DFT results

Crystal	System	Method	Remark	Result
GaN (110) slab, free-standing, with 10 cation monolayers, taken from bulk zinc blende (F-43m) GaN	indexed on a 4.5 × 4.5 × 4.5 Å cell, 2×2 cell, with 3 H2O taken up on each face per 57 Å² cell	r2SCAN+rVV10	not checked against measurements	percent change in the distance between cation planes 1 and 2 with respect to the bulk (counting inward from each surface and averaging the two) 4.8 %; percent change in the distance between cation planes 2 and 3 with respect to the bulk (counting inward from each surface and averaging the two) -2.3 %; percent change in the distance between cation planes 3 and 4 with respect to the bulk (counting inward from each surface and averaging the two) 0.9 %; percent change in the distance between cation planes 4 and 5 with respect to the bulk (counting inward from each surface and averaging the two) -0.7 %; percent change in the distance between cation planes 5 and 6 with respect to the bulk (counting inward from each surface and averaging the two) 0.4 %
amorphous ternary oxide containing indium and gallium in a mole ratio of 2 to 1	O atom (bonded to 1 In and 2 Ga; 2.87 Å from the defect) at an O vacancy holding two H (charge +2; as one H on metal and a hydroxyl; the missing O was bonded to 2 In and 2 Ga; nearest metals Ga at 1.9 Å, In at 2.2 Å, In at 2.3 Å, Ga at 3.3 Å and Ga at 3.5 Å)	r2SCAN meta-GGA	not checked against measurements; a learned potential made the glass; without the cell's charged background, about 0.2 eV higher per unit of positive charge; with the core hole its sign may differ	initial-state contribution to the O 1s binding energy shift from the average over O atoms in the defect-free film 0.29 eV; O 1s binding energy shift without final-state effects, relative to the same atom in the absence of the defect 0.23 eV